With optB88-vdW, we obtain for monoclinic BaHfP2 (barium hafnium phosphide) in C2/m, #12 a cell volume per atom of 25 Å^3/atom.
With DFT (PBEsol), we obtain for AgSnBr3 in P1 (on the lattice of AgSnCl3) (remark: without LO-TO splitting) a top zone-centre optical mode of 186 cm⁻¹.